## ZrO2 in Pca21, (100) surface, 7.9 Å film
PBE0@PBE results
remark: doubtful: a label or description may not fit the structure that was computed
ionization energy: 8.92 eV

## ZrSiSe in P4/nmm
WC results
remark: doubtful: it includes the strain energy of another functional's geometry
formation enthalpy: -1.18 eV per atom

## Sn$_{3}$SeTe$_{2}$ (10$\bar{1}$0) in P$\bar{3}$m1, 3.8 Å thick
DFT-LDA results
computed bandgap energy: 0.00 eV

## AgPAsI in Pmm2
DFT (PBEsol) results
formation enthalpy: 0.23 eV per atom